DFT results

At the r2SCAN level, Fe substituting for W in Ta-W-Co compound TaWCo6 (P4/mmm) (on 1 of 4 sublattice sites) shows a DOS near EF (about ±0.4 eV) of 0.669 states/eV per atom, a spin polarization around the Fermi energy of -66.79 %, a net magnetic moment of the simulation cell (spin only) of 18.53 μB and a maximum local spin moment of 3.113 μB.

At the GFN1-xTB (tight binding) level, TiMo2ReS8 (Pmm2) (remark: doubtful: it relaxed to a cell whose proportions differ from the given one's by over 8%) shows a DOS near EF (about ±0.4 eV) of 0.526 states/eV per atom.

At the PBEsol level, a neutral La monovacancy (15-fold site) in La-Sn compound La5Sn3 (P63/mcm) (supercell size: 32 atoms) shows a DOS near EF (about ±0.4 eV) of 1.062 states/eV per atom.

At the PBE level, a neutral Al monovacancy (next to 8 Al, 3 Ti and 1 W) in Ti-W-Al compound TiWAl6 (C2/m) (supercell size: 24 atoms) shows a DOS near EF (about ±0.4 eV) of 0.402 states/eV per atom.

At the r2SCAN level, Ga4Al2Sb2PN3 (Pm) shows a DOS near EF (about ±0.4 eV) of 0.202 states/eV per atom.

At the r2SCAN level, a neutral Al monovacancy (next to 8 Al, 1 Mo and 3 Ti) in Ti-Mo-Al compound TiMoAl6 (C2/m) (supercell size: 24 atoms) shows a DOS near EF (about ±0.4 eV) of 0.373 states/eV per atom.

According to PBEsol, a neutral Zr-on-Ti antisite defect (site 4 of 6) in Zr-Ti compound Zr2Ti3 (Cm) (supercell size: 30 atoms) has a DOS near EF (about ±0.4 eV) of 1.254 states/eV per atom.

According to PW91, the Ni-Ag-Cu-Sn compound Ni4AgCuSn2 (R-3m) ((0001) biaxial strain ε = +1.6% (a {111} plane of the underlying cubic structure)) has a DOS near EF (about ±0.4 eV) of 0.610 states/eV per atom.

At the PBEsol level, C substituting for N (next to 3 Ta and 3 Ti) in titanium tantalum niobium nitride (TiTaNb2N4) (P3m1) (+1.5% equibiaxial strain parallel to (0001), C doping level 6.25%) shows a DOS near EF (about ±0.4 eV) of 0.320 states/eV per atom.

At the r2SCAN level, Br substituting for Te in TiPtSe2Te2 (P-3m1) (25% Br substitution) shows a DOS near EF (about ±0.4 eV) of 0.608 states/eV per atom, a spin polarization around the Fermi energy of 20.68 %, a net magnetic moment of the simulation cell (spin only) of 0.596 μB and a maximum local spin moment of 0.314 μB.

According to LDA, Ga substituting for Ni (6-fold site) in trinickel tetrasulfide (I41/amd) (on 1 of 12 sublattice sites) has a DOS near EF (about ±0.4 eV) of 0.569 states/eV per atom.

According to WC, Zr2CN (P4/mmm) has a DOS near EF (about ±0.4 eV) of 0.256 states/eV per atom.

At the revPBE level, a neutral Ti-on-vanadium antisite defect (site 1 of 2) in titanium vanadium oxide (TiV3O8) (Cmmm) (supercell size: 24 atoms) shows a DOS near EF (about ±0.4 eV) of 0.374 states/eV per atom, a spin polarization around the Fermi energy of 90.48 %, a net magnetic moment of the simulation cell (spin only) of 5 μB and a maximum local spin moment of 1.044 μB.

According to PBE, Bi substituting for Ge (site 3 of 4) in Si2CGe (Cm) (1 in 8) has a DOS near EF (about ±0.4 eV) of 0.159 states/eV per atom.

At the PBE level, O substituting for N (next to 5 Mo and 1 W) in WMoN2 (Pmn21) (12.5% O) shows a DOS near EF (about ±0.4 eV) of 0.454 states/eV per atom.

At the LDA level, NaAgSc2Te3Se (P4/mmm) shows a DOS near EF (about ±0.4 eV) of 0.289 states/eV per atom.

According to PBE, tin silicide (SnSi) (I-4m2) has a DOS near EF (about ±0.4 eV) of 0.405 states/eV per atom and an enthalpy of mixing ΔH_mix with respect to pure I41/amd tin and I41/amd silicon of 193.2 meV per atom.

At the PBEsol level, a neutral Mo monovacancy in tungsten molybdenum carbide (WMo2C3) (P-6m2) (supercell size: 24 atoms) shows a DOS near EF (about ±0.4 eV) of 0.283 states/eV per atom.

At the PBEsol level, Sr3HfNb2O9 (Cmmm) shows a DOS near EF (about ±0.4 eV) of 0.186 states/eV per atom.

At the PBEsol level, Hf4C3N (Pm-3m) shows a DOS near EF (about ±0.4 eV) of 0.176 states/eV per atom, a max. Γ phonon freq. (computed cell) of 593.2 cm-1 and a HfC–HfN mixing energy (Fm-3m endmembers as reference) of -54.90 meV per atom.

At the r2SCAN level, Ta3Nb3CN2 (P3) shows a DOS near EF (about ±0.4 eV) of 0.312 states/eV per atom and a TaNbN–TaNbC mixing energy (P31m endmembers as reference) of -25.24 meV per atom.

At the optB88-vdW level, a neutral Si vacancy (site 5 of 7) in Si7C (C2/m) (32-atom cell) shows a DOS near EF (about ±0.4 eV) of 0.156 states/eV per atom.

According to PBEsol, CrMoCN (P3m1) (remark: doubtful) has a DOS near EF (about ±0.4 eV) of 0.455 states/eV per atom.

At the TPSS level, Ag (Fm-3m) shows a DOS near EF (about ±0.4 eV) of 0.266 states/eV per atom.